Crystal	Space group	System	Method	Result
FeCoAs	P-62m	-	PBEsol+SOC	net magnetic moment 0.72 μB/atom
Ru2Co2Ni3	Cmmm	on the lattice of Fe2Co2Ni3	PBEsol+DMFT	largest lasting moment of a d shell in the paramagnet 0.838 μB; largest instantaneous moment of a d shell 1.615 μB; mass enhancement of the quasiparticles 1.977